Task: estimate the DFT-PBE result for Na2AgScF6 in Fm-3m (remark: doubtful: it includes the strain energy of another functional's geometry).
Answer: heat of formation -2.73 eV atom⁻¹